Crystal, Symmetry, Case, Method, Remark, Result
Ba5B4O10F2, C2/c, "Ge substituting for B (site 2 of 2), 1 in 8", r2SCAN+D3(BJ)-ATM, -, net spin moment of the cell 1 μB; largest spin moment on one atom 0.147 μB
orthorhombic YMnAlS4, "Imma, no. 74", "Sn on the Al site, 1 out of 4", DFT-LDA, "not the ground state; doubtful: the moment doesn't fit the electron count, so bands are partly filled on this k-mesh", net spin moment of the cell 19.12 μB; largest spin moment on one atom 4.129 μB
rhombohedral CaIn2PbBr6, "R3, no. 146", "neutral In vacancy defect (site 2 of 2), 30-atom simulation cell", DFT (PBEsol), -, net spin moment of the cell 1 μB; largest spin moment on one atom 0.238 μB
natisite-type Na2TiGeO5, -, "neutral H interstitial, 36-atom simulation cell", r2SCAN meta-GGA, -, net spin moment of the cell 1 μB
monoclinic ordered Cd0.875Zn0.125S0.25Se0.75, "Pm, no. 6", "As on the S site (next to 3 Cd and 1 Zn), 1 out of 4", DFT-LDA, doubtful, net spin moment of the cell 0.335 μB; largest spin moment on one atom 0.166 μB
diamond (carbon), -, "Cl at a substitutional site, 1 out of 54", WC, doubtful, net spin moment of the cell 0.333 μB; largest spin moment on one atom 0.038 μB
Hf3Si3N8, C2, "neutral N vacancy (site 4 of 4), 28-atom cell", LAK, -, net spin moment of the cell 1 μB; largest spin moment on one atom 0.357 μB
Ga4Al3N7, R3m, "C substituting for N (site 7 of 7), 14.3% C", vdW-DF-cx, doubtful, net spin moment of the cell 0.200 μB; largest spin moment on one atom 0.146 μB
rhombohedral NaBa3BiO6, "R-3c, no. 167", "F on the O site, 1 out of 24", optPBE-vdW, -, net spin moment of the cell 0.999 μB; largest spin moment on one atom 0.164 μB
cubic TiMnCoSn, "F-43m, no. 216", "neutral antisite Mn on the Co sublattice, 32-atom simulation cell", r2SCAN meta-GGA, "doubtful: the moment doesn't fit the electron count, so bands are partly filled on this k-mesh", net spin moment of the cell 26.17 μB; largest spin moment on one atom 3.309 μB
BaWO4, C2/c, "Ni substituting for W, 1 in 4", r2SCAN+rVV10, -, net spin moment of the cell 4 μB; largest spin moment on one atom 1.540 μB
Ga3Al2N2As3, Cm, "neutral As interstitial, 40-atom cell", optB86b-vdW, -, net spin moment of the cell 0.932 μB; largest spin moment on one atom 0.185 μB
tetragonal Sc6GaN7, "I4/mmm, no. 139", "C on the N site (site 1 of 4), 14.3% C doping", r2SCAN+rVV10, doubtful, net spin moment of the cell 0.115 μB; largest spin moment on one atom 0.079 μB
monoclinic ordered Hf0.25Ti0.75O2, "Cm, no. 8", "Sb on the Ti site (site 2 of 3), 1 out of 9", r2SCAN meta-GGA, -, net spin moment of the cell 0.926 μB; largest spin moment on one atom 0.107 μB
monoclinic ordered Cd0.5Hg0.5S0.625Te0.375, "Pm, no. 6", "Bi on the Te site (site 1 of 3), 1 out of 6", DFT-LDA, "doubtful: the moment doesn't fit the electron count, so bands are partly filled on this k-mesh", net spin moment of the cell 0.604 μB; largest spin moment on one atom 0.250 μB
chalcopyrite AgAlS2, I-42d, "Ta substituting for Ag, 1 in 10", r2SCAN+D3(BJ), -, net spin moment of the cell 4 μB; largest spin moment on one atom 1.807 μB
GaAl3As4, I-42m, "neutral As vacancy, 32-atom cell", AM05, "doubtful: the moment doesn't fit the electron count, so bands are partly filled on this k-mesh", net spin moment of the cell 0.699 μB; largest spin moment on one atom 0.088 μB
Mo2V2S7Te, P3m1, "neutral Mo vacancy (6-fold site), 36-atom cell", HISS, -, net spin moment of the cell 6.008 μB; largest spin moment on one atom 1.209 μB
trigonal ordered Sn0.4375Ge0.4375Si0.125, "P3m1, no. 156", "neutral Ge vacancy defect (site 3 of 7), 48-atom simulation cell", DFT (PBEsol), doubtful, net spin moment of the cell 0.429 μB; largest spin moment on one atom 0.042 μB
Ca2MoO5, C2, "Na substituting for Ca, 1 in 8", optB88-vdW, -, net spin moment of the cell 1 μB; largest spin moment on one atom 0.548 μB
rhombohedral potassium iodate (KIO3), "R3, no. 146", "N on the O site (site 2 of 4), 1 out of 24", PBEsol+SOC, -, "net spin moment of the cell 1 μB; largest spin moment on one atom 0.530 μB; largest orbital moment on one atom, in size 0.004 μB"
chalcopyrite copper gallium telluride, -, "Co on the Cu site, 1 out of 8", DFT-LDA, -, net spin moment of the cell 0.000 μB; largest spin moment on one atom 0.000 μB
scheelite-type yttrium orthovanadate, -, "neutral antisite vanadium on the Y sublattice, 24-atom simulation cell", optB86b-vdW, -, net spin moment of the cell 2 μB; largest spin moment on one atom 1.763 μB
M-YTaO4, C2/c, "Sc substituting for Ta, 1 in 4", DFT (PBEsol), -, net spin moment of the cell 2 μB; largest spin moment on one atom 0.429 μB
rhombohedral Co3GaN, "R-3m, no. 166", "C on the N site, 1 out of 7", HSE06 hybrid DFT, "doubtful: the cells may be in different spin or electronic states, so their differences needn't come from the stated change", net spin moment of the cell 26.97 μB; largest spin moment on one atom 1.467 μB
thortveitite-type lutetium pyrosilicate, -, "Be on the Si site, 1 out of 6", DFT (PBEsol), -, net spin moment of the cell 2 μB; largest spin moment on one atom 0.392 μB
cubic triiron silicide (Fe3Si), "Fm-3m, no. 225", "Be on the Si site, 1 out of 8", r2SCAN+rVV10, doubtful, net spin moment of the cell 52.67 μB
tetragonal bismuth oxyselenide (Bi2O2Se), "I4/mmm, no. 139", "Cd on the Bi site, 1 out of 10", r2SCAN meta-GGA, doubtful, net spin moment of the cell 1 μB
rhombohedral Cs3Rb2CuSb2, "R-3m, no. 166", "neutral Cs vacancy defect (next to 4 Cs, 3 Cu, 4 Rb and 3 Sb), 32-atom simulation cell", r2SCAN+rVV10, -, net spin moment of the cell 1 μB; largest spin moment on one atom 0.050 μB
tetragonal Sr2Mn2OSe2F2, "I4/mmm, no. 139", "Cl on the Se site, 1 out of 8", DFT (PBEsol), doubtful, net spin moment of the cell 0.000 μB; largest spin moment on one atom 3.781 μB
trigonal BaPtAs2O8, "P-3, no. 147", "Mo on the As site, 1 out of 6", r2SCAN meta-GGA, -, net spin moment of the cell 0.999 μB; largest spin moment on one atom 0.259 μB
trigonal BaMnS2O8, "P321, no. 150", "neutral Li interstitial, 36-atom simulation cell", rev-vdW-DF2+U, "doubtful: the moment doesn't fit the electron count, so bands are partly filled on this k-mesh", net spin moment of the cell 14.67 μB; largest spin moment on one atom 4.578 μB